Computed values

According to HSE06 ΔSCF on r²SCAN geometries, an O atom (of a hydroxyl; neighbours Zn at 1.96 Å (which has 4 O), Zn at 2.01 Å (4 O); H at 0.967 Å; 0.97 Å from the defect) at interstitial H (charge -1; as a hydroxyl; nearest metals Zn at 2.4 Å, Zn at 2.4 Å, Ga at 2.7 Å, In at 3.0 Å and Zn at 3.4 Å) in a-InGaZnO$_{4}$ at a low density of 5.24 g/cm³ (remark: a learned potential made the glass; metals trap two of the electrons, and in HSE06 such forms are almost never as stable as charge +1; includes a lasting rearrangement of the glass; without the cell's charged background, about 0.2 eV higher per unit of positive charge) has an O 1s core-level shift (CLS) from the mean O binding energy in the pristine film of 0.59 eV.

At the r²SCAN+rVV10 level, a free-standing (001) film of 8 cation layers cut from rutile (P42/mnm) SnO2 (bare) (remark: not checked against measurements) shows an average net cation charge from Bader analysis in cation layer 1 from the surface, mean of both surfaces of 2.35 e, an average net cation charge from Bader analysis in cation layer 2 from the surface, mean of both surfaces of 2.58 e, an average net cation charge from Bader analysis in cation layer 3 from the surface, mean of both surfaces of 2.59 e and an average net cation charge from Bader analysis in cation layer 4 from the surface, mean of both surfaces of 2.60 e.

At the LAK on r²SCAN geometries level, an O atom (bonded to 1 In and 2 Ga at 1.86 to 2.06 Å) in amorphous In-Ga-Zn oxide (In:Ga:Zn = 1:4:1) (defect-free, quenched sample 2) (remark: such values missed their lab check; a learned potential made the glass) shows a ¹⁷O QCC (C_Q) of 5.37 MHz.

At the optB88-vdW//rev-vdW-DF2 level, the elementary step CCHCHCHC* + * → CHCHCHC* + C* on Ru(0001) (remark: not checked against measurements) shows a Δ$_{r}$E for separately adsorbed species of 0.41 eV.